First-principles data

Q: What does r2SCAN give for NaSr4GdYAl(BO3)6 (space group P1)?
A: The E_f is -3.09 eV atom⁻¹.

Task: estimate the r2SCAN result for NiCu8Ge3 (space group P63).
Answer: shear modulus 46 GPa and Young's modulus 123 GPa

Q: What does r2SCAN give for cubic AcRhGe3 (space group Pm-3n, #223)?
A: The D_calc is 8.90 g/cm³, the E_coh is 4.72 eV atom⁻¹ and the density of states at the Fermi level is 0.415 per eV per atom.

Task: estimate the r²SCAN+rVV10 result for orthorhombic RbAl7O2N6 (space group Cmc2_1, #36).
Answer: net magnetic moment μ 0.00 Bohr magnetons per atom

Q: What does r²SCAN+rVV10 give for orthorhombic Ba3AuI5 (space group Pnma, #62)?
A: The mean atomic volume is 39.8 Å³ per atom.

Task: estimate the r2SCAN result for the (001) face of orthorhombic Zr2Ni5Rh (space group Amm2, #38).
Answer: surface energy per unit area 2.31 J m⁻²

Task: estimate the r2SCAN result for Pt2Cu3Sn4Sb2 (space group P-3m1).
Answer: net magnetic moment μ 0.00 Bohr magnetons per atom

Task: estimate the HSE06 result for triclinic AgZn14Hf13O42 (space group P1, #1).
Answer: mean atomic volume 11.6 Å³ per atom